Ge3Si7 in Cm
functional: GFN1-xTB (tight binding)
calculated widest DOS gap near the Fermi level EF: 0.414 eV
calculated HOMO-LUMO gap: 0.414 eV
observed: Si0.7Ge0.3 (alloy, amorphous): optical gap = 1.5 eV (film, hydrogenated (a-SiGe:H), Tauc plot)

Ge3N8Si3 in No. 166
functional: GGA-PBE
calculated widest DOS gap near the Fermi level EF: 1.676 eV
calculated HOMO-LUMO gap: 1.676 eV